First-principles data

Crystal	Symmetry	Case	Theory	Result
monoclinic NbSbO<sub>5</sub>	Cc, no. 9	biaxially strained by -2.4% in the (001) plane, cell otherwise fixed	MACE-MPA-0 (machine-learned potential)	total energy per atom referenced to zero strain 13.18 meV per atom; mean in-plane stress σ<sub>∥</sub> (positive = tensile) -7.474 GPa
CuAu-I GaAlAs<sub>2</sub>	-	uniaxially strained by +2% along [001], zero transverse strain	DFT-LDA	total energy per atom referenced to zero strain 2.987 meV per atom; uniaxial stress (tension positive) 2.228 GPa
Ag4CuNiSn2	Pm	-2.4% biaxial strain in the (001) plane	MACE-MPA-0 (machine-learned potential)	total energy per atom referenced to zero strain 4.693 meV per atom; mean in-plane stress σ<sub>∥</sub> (positive = tensile) -1.611 GPa
orthorhombic GaAlBP<sub>3</sub>	C222<sub>1</sub>, no. 20	shear strain of +3% between the [010] and [001] directions	PET-OMat-S (machine-learned potential)	total energy per atom referenced to zero strain 3.897 meV per atom; shear stress τ 2.397 GPa
monoclinic hafnium zirconate	Pc, no. 7	uniaxial strain ε = -1.6% along [001]	DFT (PBEsol)	total energy per atom referenced to zero strain 2.986 meV per atom; uniaxial stress (tension positive) -5.196 GPa
monoclinic SiGe	P2<sub>1</sub>/m, no. 11	biaxially strained by +2% in the (001) plane, cell otherwise fixed	MACE-MPA-0 (machine-learned potential)	total energy per atom referenced to zero strain 9.819 meV per atom; mean in-plane stress σ<sub>∥</sub> (positive = tensile) 3.444 GPa
Ni3Ag3Sn2	Pmm2	+1% biaxial strain in the (010) plane, other dimensions held	SevenNet-0 (machine-learned potential)	total energy per atom referenced to zero strain 2.064 meV per atom; mean in-plane stress σ<sub>∥</sub> (positive = tensile) 1.962 GPa
monoclinic W<sub>2</sub>S<sub>3</sub>Se	Cm, no. 8	uniaxial strain ε = -1.5% along [010]	MACE-MPA-0+D3(BJ) (machine-learned potential)	total energy per atom referenced to zero strain 3.050 meV per atom; uniaxial stress (tension positive) -3.594 GPa
rhombohedral YFe<sub>3</sub>	R-3m, no. 166	uniaxially strained by +1.5% along [0001], zero transverse strain	CHGNet 0.3.0 (machine-learned potential)	total energy per atom referenced to zero strain 1.715 meV per atom; uniaxial stress (tension positive) 2.394 GPa
tetragonal Ba<sub>3</sub>RhNbO<sub>7</sub>	I4mm, no. 107	+2.4% (100) biaxial strain	MACE-MPA-0 (machine-learned potential)	total energy per atom referenced to zero strain 10.38 meV per atom; mean in-plane stress σ<sub>∥</sub> (positive = tensile) 4.171 GPa
cubic aluminium trifluoride	Pm-3m, no. 221	-3% (001) biaxial strain	DFT-LDA	total energy per atom referenced to zero strain 28.09 meV per atom; mean in-plane stress σ<sub>∥</sub> (positive = tensile) -13.38 GPa
chalcopyrite InGaP<sub>2</sub>	I-42d, no. 122	biaxially strained by +3% in the (001) plane, cell otherwise fixed	GFN1-xTB (tight binding)	total energy per atom referenced to zero strain 19.94 meV per atom; mean in-plane stress σ<sub>∥</sub> (positive = tensile) 4.133 GPa
orthorhombic SnGeSi	Imm2, no. 44	-1.6% (100) biaxial strain	GFN1-xTB (tight binding)	total energy per atom referenced to zero strain 4.488 meV per atom; mean in-plane stress σ<sub>∥</sub> (positive = tensile) -1.596 GPa
hexagonal-diamond germanium	-	-0.75% (0001) biaxial strain	DFT (PBEsol)	total energy per atom referenced to zero strain 1.364 meV per atom; mean in-plane stress σ<sub>∥</sub> (positive = tensile) -1.314 GPa
monoclinic HfPdSe<sub>4</sub>	P2/m, no. 10	+3% (100) biaxial strain	rev-vdW-DF2	total energy per atom referenced to zero strain 11.74 meV per atom; mean in-plane stress σ<sub>∥</sub> (positive = tensile) 2.742 GPa
Ga3AlO6	Cm	+1% uniaxial strain along [001]	DFT (PBEsol)	total energy per atom referenced to zero strain 0.704 meV per atom; uniaxial stress (tension positive) 2.296 GPa